formula & symmetry & functional & remark & result \\
\hline
LiNaPdSe$_2$ & No. 36 & DFT (r2SCAN) & without LO-TO splitting & maximum zone-center phonon frequency (no LO-TO splitting) 365 cm⁻¹ \\
Li2HgSnSe4 & I-42m & hybrid DFT (HSE06) & - & E$_f$ -0.8 eV/atom \\